compound  system  theory  remark  ionization energy (adiabatic) [eV]
gaseous CrOBr3  name: tribromooxochromium  CCSD(T)//ωB97X-D3(BJ)  not checked against measurements; a large triples correction; a ground state's spin is unsure  9.17
gaseous CH3CH2CO  -  ωB97M-V//ωB97X-D3(BJ)  not checked against measurements  6.72
gaseous IrF3Cl  name: chlorotrifluoroiridium  ωB97M-V//ωB97X-D3(BJ)  not checked against measurements; a ground state's spin is unsure  11.44
gaseous CF2=CH  name: 2,2-difluorovinyl radical  ωB97M-V//ωB97X-D3(BJ)  a ground state's spin is unsure  10.11